DFT results

When a 6-atom Ag cluster on bare TiN(100) (lowest heaped or upright form) is calculated with r2SCAN+rVV10, the d$_{min}$(Ag-Ag) in the cluster is 2.66 Å, the shortest distance to a surface N atom is 2.36 Å, the Bader net charge on the supported cluster (positive = electron-deficient) is -0.43 e, the total Hirshfeld spin moment of the cluster is 0.0 Bohr magnetons and the binding energy of the cluster to the surface, relative to the free cluster in the same frozen geometry (positive if bound) is 4.04 eV.